Task: estimate the optB88-vdW result for cubic Laves phase Cr₂Zr.
Answer: single-crystal elastic constant C33 243 GPa, single-crystal elastic constant C44 51.4 GPa and single-crystal elastic constant C66 51.4 GPa

Q: What does r2SCAN+rVV10 give for delafossite CrO₂Pd?
A: The single-crystal elastic constant C33 is 564 GPa, the single-crystal elastic constant C44 is 46.8 GPa and the single-crystal elastic constant C66 is 75.2 GPa.

Q: What does revTPSS give for orthorhombic Al₂O₁₂W₃?
A: The single-crystal elastic constant C33 is 132 GPa, the single-crystal elastic constant C44 is 50.3 GPa and the single-crystal elastic constant C66 is 35.1 GPa.

Experimentally, CaF2 (Fm-3m) has a C44 of 34.7 GPa (fluorite, single crystal, 293 K, ultrasonic) and a C66 of 33.8 GPa (fluorite, single crystal).
Q: What does revTPSS give for CaF₂ in Fm3̄m?
A: The single-crystal elastic constant C33 is 159 GPa, the single-crystal elastic constant C44 is 33.0 GPa and the single-crystal elastic constant C66 is 33.0 GPa.